Computed values

S substituting for Al at the Σ5 (310)[001] symmetric tilt grain boundary in CsCl-type RuAl, one solute atom per 0.84 nm²; RPBE (remark: not checked against measurements); segregation energy from a substitutional site in bulk RuAl (negative if bound) (most stable site) -0.96 eV